First-principles data

## InGa3Se4 (P3m1), +2.4% uniaxial strain along [11-20]
r2SCAN+rVV10 results
energy relative to the unstrained cell: 3.642 meV/atom
uniaxial stress, positive in tension: 1.858 GPa

## ordered Hg0.5Zn0.5Se (R3m), biaxial ε_∥ = +1.6%, (11-20) plane
Stillinger-Weber (force field) results
energy relative to the unstrained cell: 3.808 meV/atom
mean in-plane stress, positive in tension: 1.506 GPa